First-principles data

| compound | symmetry | system | functional | result |
|---|---|---|---|---|
| GeSi2C2Sn | P3m1, no. 156 | - | r²SCAN-L | D(E) averaged from about 0.2 eV below to about 0.2 eV above E_F 0.126 states/eV per atom |
| Mn5SSe3Te | R3m, no. 160 | at the lattice parameters of Zn5SSe3Te | DFT (LDA) | magnetic moment 2.4 Bohr magnetons per atom |
| YSc2S3 | P-3m1, no. 164 | - | DFT-HSE06 | calculated band gap E_g 0.0 eV |
| HfZr3Au8 | Immm | - | DFT-PBEsol | formation energy -0.6 eV/atom |
| CsScSeTe | R3m, no. 160 | - | DFT-PBEsol | mean atomic volume 31 A^3/atom |
| T′-La2CuO4 | I4/mmm | -2.25% biaxial strain in the (100) plane | WC | D(E) averaged from about 0.2 eV below to about 0.2 eV above E_F 0.189 states/eV per atom |
| TlNbO3 | P4mm | - | SevenNet-0 (machine-learned potential) | mean atomic volume 17 A^3/atom |
| Lu3YO6 | P3m1, no. 156 | - | HSE06+BSE | n(589 nm) with excitonic effects 2.142 |
| MgCaO2 | R-3m, no. 166 | -2.4% (0001) biaxial strain, out-of-plane dimension fixed | DFT-HSE06 | calculated band gap E_g 6.0 eV |
| MgCdInBi | Pmmm | - | optPBE-vdW | D(E) averaged from about 0.4 eV below to about 0.4 eV above E_F 0.429 states/eV per atom; highest Gamma-point phonon wavenumber of the calculated cell 162.8 1/cm |
| Ca2AsH | P-3m1, no. 164 | - | PET-MAD-S 1.6 (machine-learned potential) | formation energy -0.8 eV/atom |
| Mg2Cd5STe6 | R3m, no. 160 | under biaxial strain of +2.4% in the (0001) plane | DFT-HSE06 | mean atomic volume 34 A^3/atom |
| BaAg3Pb | Fmm2, no. 42 | - | DFT-HSE06 | mean atomic volume 28 A^3/atom |
| Mg2SeTe | I-42d, no. 122 | under biaxial strain of -0.75% in the (100) plane | DFT-r2SCAN | c-axis length 12.26 Å; D_calc 3.584 g/cm^3; mean NN distance 2.632 Å; minimum first-shell coordination distance d_min of Se 2.582 Å; longest Se bond length in the first coordination shell 2.584 Å; (100) out-of-plane strain 0.996 % |
| BaCuGa | P4/nmm, no. 129 | - | DFT-HSE06 | D(E) averaged from about 0.2 eV below to about 0.2 eV above E_F 0.602 states/eV per atom |
| RbBaHgSb | F-43m, no. 216 | - | DFT (LDA) | conduction-band effective mass 0.16 m0 |